Calculated properties

Compound & Functional & Remark & Activation barrier from the adsorbed reactant [eV] \\
\hline
splitting of chemisorbed SiI$_3$ into adsorbed SiI$_2$ and an iodine adatom on Si-terminated WSi$_2$(112) with the tetragonal structure & optB88-vdW//rev-vdW-DF2 & the same calculation in rev-vdW-DF2 missed its lab check & 0.38 \\